TASK gives SrCaMnBiO6 (Cm) a mean density of states in a window of roughly ±0.4 eV centred on EF of 0.133 states/eV per atom, a spin polarisation in the vicinity of the Fermi level of -11.25 % and a largest atomic spin magnetic moment of 3.334 μB. r²SCAN+D3(BJ) gives the sodium lanthanum chloride Na3LaCl6 (R-3) a volume per atom of 27.6 Å³/atom.